Computed values

PtMgLiSb [F-43m, cubic]; r²SCAN; ħω_p (intraband, unscreened): 2.50 eV; solar-weighted absorptance of an optically thick sample: 55 %; T_vis of a 10 nm film: 27 %; average interband ε₂ between 800 and 2500 nm: 14
Ga3IrRh2Zr3 [P-62m, hexagonal]; r²SCAN; ħω_p (intraband, unscreened): 3.35 eV; smallest eigenvalue of the unscreened plasma frequency tensor: 2.58 eV; energy of the lowest plasmon mode: 16.99 eV; solar-weighted absorptance of an optically thick sample: 47 %; T_vis of a 10 nm film: 17 %; width of the energy range where the principal components of Re ε differ in sign: 0.00 eV
Ni6Sc2P5 [I4/mmm, tetragonal]; r²SCAN; ħω_p (intraband, unscreened): 4.04 eV; smallest eigenvalue of the unscreened plasma frequency tensor: 3.57 eV; energy of the lowest plasmon mode: 20.50 eV; quasi-static Q_LSPR (−ε_1/ε_2) at 633 nm: 0.07; solar-weighted absorptance of an optically thick sample: 46 %; T_vis of a 10 nm film: 32 %
GaCu3Ca3 [C2/m, monoclinic]; r²SCAN; ħω_p (intraband, unscreened): 3.36 eV; smallest eigenvalue of the unscreened plasma frequency tensor: 2.26 eV; energy of the lowest plasmon mode: 10.91 eV; quasi-static Q_LSPR (−ε_1/ε_2) at 633 nm: 0.78; solar-weighted absorptance of an optically thick sample: 32 %; T_vis of a 10 nm film: 38 %
RhNiCaSi2 [I-4m2, tetragonal]; r²SCAN; ħω_p (intraband, unscreened): 4.41 eV; smallest eigenvalue of the unscreened plasma frequency tensor: 4.33 eV; energy of the lowest plasmon mode: 16.43 eV; quasi-static Q_LSPR (−ε_1/ε_2) at 633 nm: 0.32; solar-weighted absorptance of an optically thick sample: 41 %; T_vis of a 10 nm film: 38 %
Fe2Co5Ni [I4/mmm]; r²SCAN; ħω_p (intraband, unscreened): 6.84 eV; energy of the lowest plasmon mode: 11.88 eV; quasi-static Q_LSPR (−ε_1/ε_2) at 633 nm: 0.38; solar-weighted absorptance of an optically thick sample: 32 %; T_vis of a 10 nm film: 21 %; width of the energy range where the principal components of Re ε differ in sign: 0.00 eV
La2IrSn3 [Cm]; r²SCAN; ħω_p (intraband, unscreened): 2.59 eV; smallest eigenvalue of the unscreened plasma frequency tensor: 2.35 eV; energy of the lowest plasmon mode: 13.26 eV; solar-weighted absorptance of an optically thick sample: 45 %; T_vis of a 10 nm film: 24 %; width of the energy range where the principal components of Re ε differ in sign: 0.00 eV
Zn4SrBa3 [P4/mmm, tetragonal]; r²SCAN; ħω_p (intraband, unscreened): 4.37 eV; smallest eigenvalue of the unscreened plasma frequency tensor: 3.87 eV; energy of the lowest plasmon mode: 8.64 eV; quasi-static Q_LSPR (−ε_1/ε_2) at 633 nm: 0.38; solar-weighted absorptance of an optically thick sample: 34 %; T_vis of a 10 nm film: 35 %
Ba2Ga3Sn [Pmm2]; r²SCAN; ħω_p (intraband, unscreened): 2.48 eV; smallest eigenvalue of the unscreened plasma frequency tensor: 2.32 eV; energy of the lowest plasmon mode: 10.64 eV; quasi-static Q_LSPR (−ε_1/ε_2) at 633 nm: 0.03; solar-weighted absorptance of an optically thick sample: 56 %; T_vis of a 10 nm film: 37 %
Al4IrSr [Pmma, orthorhombic]; r²SCAN; ħω_p (intraband, unscreened): 3.91 eV; smallest eigenvalue of the unscreened plasma frequency tensor: 3.17 eV; energy of the lowest plasmon mode: 14.65 eV; solar-weighted absorptance of an optically thick sample: 49 %; T_vis of a 10 nm film: 18 %; width of the energy range where the principal components of Re ε differ in sign: 0.00 eV
Al4Ga2PdCa [P4/mmm, tetragonal]; r²SCAN; ħω_p (intraband, unscreened): 5.36 eV; smallest eigenvalue of the unscreened plasma frequency tensor: 4.75 eV; energy of the lowest plasmon mode: 14.61 eV; solar-weighted absorptance of an optically thick sample: 42 %; T_vis of a 10 nm film: 26 %; width of the energy range where the principal components of Re ε differ in sign: 0.00 eV
Ni5As4 [C2/m]; r²SCAN; ħω_p (intraband, unscreened): 3.94 eV; smallest eigenvalue of the unscreened plasma frequency tensor: 3.21 eV; energy of the lowest plasmon mode: 19.62 eV; quasi-static Q_LSPR (−ε_1/ε_2) at 633 nm: 0.42; solar-weighted absorptance of an optically thick sample: 37 %; T_vis of a 10 nm film: 29 %
Mg3Ca2 [P4/mmm, tetragonal]; r²SCAN; ħω_p (intraband, unscreened): 5.08 eV; smallest eigenvalue of the unscreened plasma frequency tensor: 4.94 eV; energy of the lowest plasmon mode: 9.89 eV; quasi-static Q_LSPR (−ε_1/ε_2) at 633 nm: 1.5; solar-weighted absorptance of an optically thick sample: 23 %; T_vis of a 10 nm film: 42 %
Bi3PdSr2 [Pmm2, orthorhombic]; r2SCAN+rVV10; ħω_p (intraband, unscreened): 2.90 eV; smallest eigenvalue of the unscreened plasma frequency tensor: 2.41 eV; energy of the lowest plasmon mode: 10.35 eV; quasi-static Q_LSPR (−ε_1/ε_2) at 633 nm: 0.11; solar-weighted absorptance of an optically thick sample: 51 %; T_vis of a 10 nm film: 32 %
IrNi9Ge2 [P4/mmm, tetragonal]; r²SCAN; ħω_p (intraband, unscreened): 3.54 eV; smallest eigenvalue of the unscreened plasma frequency tensor: 3.00 eV; energy of the lowest plasmon mode: 17.91 eV; quasi-static Q_LSPR (−ε_1/ε_2) at 633 nm: 0.52; solar-weighted absorptance of an optically thick sample: 32 %; T_vis of a 10 nm film: 19 %
In5Rh6Ta [Cmmm, orthorhombic]; r²SCAN; ħω_p (intraband, unscreened): 3.90 eV; smallest eigenvalue of the unscreened plasma frequency tensor: 2.43 eV; energy of the lowest plasmon mode: 14.40 eV; solar-weighted absorptance of an optically thick sample: 46 %; T_vis of a 10 nm film: 20 %; width of the energy range where the principal components of Re ε differ in sign: 0.06 eV